DFT results

Within r2SCAN+D3(BJ), SrCu3 (#166) (remark: doubtful: it includes the strain energy of another functional's geometry) is found to have a formation energy per atom of 0.0 eV/atom.
NiCu2Al (P4/mmm) was studied in r2SCAN+rVV10, where its formation energy per atom equals -0.3 eV/atom.